DFT results

TiN(100) (clean surface), reaction RuCpEt(CO)2 → Ru(C5H5)Et(CO)* + CO* (RuCpEt(CO)2 = dicarbonyl(cyclopentadienyl)(ethyl)ruthenium) at a full inhibitor layer of acetylacetone (enol) (bound by Hacac → C5H7O2* + ½ H2; 3.4 per nm²), less one molecule per cell,, 1.78 nm² surface unit cell
functional: rev-vdW-DF2//r2SCAN+rVV10
remark: not checked against measurements; an unconfirmed saddle
transition-state level, with the zero of energy at the separated reactants: 1.81 eV
shift of the transition-state energy by the inhibitor, inhibited less uninhibited surface, each at its best site: 2.01 eV

bare Ru(0001), reaction Hf(NMe2)4 → C8H23HfN4* + H* (by C-H scission; Hf(NMe2)4 = tetrakis(dimethylamido)hafnium) at a full inhibitor layer of 1,2-ethanedithiol (bound by ethanedithiol → C2H5S2* + ½ H2; 3.2 per nm²), less one molecule per cell,, 1.57 nm² cell
functional: optB88-vdW//r2SCAN+rVV10
remark: not checked against measurements
transition-state level, with the zero of energy at the separated reactants: -0.30 eV
activation energy E$_a$ referenced to the adsorbed state: 0.98 eV
shift of the transition-state energy by the inhibitor, inhibited less uninhibited surface, each at its best site: 2.43 eV
reaction energy with the products still adsorbed, referenced to the separated reactants: -0.98 eV